Computed values

## W [Im-3m, No. 229], S(i), p(S2) = 1 bar, compound formation neglected
r²SCAN+rVV10 on rescaled r²SCAN geometries results
remark: not checked against measurements
log10 of the sulfur solubility (atoms per host atom) at 100 °C: -78.3
log10 of the sulfur solubility (atoms per host atom) at 400 °C: -45.6
log10 of the sulfur solubility (atoms per host atom) at 800 °C: -30.3

## Al1 Ti1 [P4/mmm, No. 123], S(i), p(S2) = 1 bar, compound formation neglected
PBEsol on rescaled r²SCAN geometries results
remark: not checked against measurements; run without spin, though r2SCAN would give the crystal moments; beyond the dilute limit, so only a formal value
log10 of the sulfur solubility (atoms per host atom) at 100 °C: 3.3
log10 of the sulfur solubility (atoms per host atom) at 400 °C: -0.6

## NiAl [Pm-3m], interstitial S, under 1 bar of S2, if no compound forms
RPBE on rescaled r²SCAN geometries results
remark: not checked against measurements
log10 of the sulfur solubility (atoms per host atom) at 100 °C: -50.0
log10 of the sulfur solubility (atoms per host atom) at 400 °C: -29.5
log10 of the sulfur solubility (atoms per host atom) at 800 °C: -20.0

## Pd [Fm-3m, No. 225], S trapped at a vacancy, equilibrium vacancies, 1 bar H2S + 1 bar H2, compound formation excluded
r2SCAN meta-GGA results
remark: not checked against measurements; run without spin, though r2SCAN would give the crystal moments
log10 of the sulfur solubility (atoms per host atom) at 100 °C: -3.9
log10 of the sulfur solubility (atoms per host atom) at 400 °C: -2.7
log10 of the sulfur solubility (atoms per host atom) at 800 °C: -2.0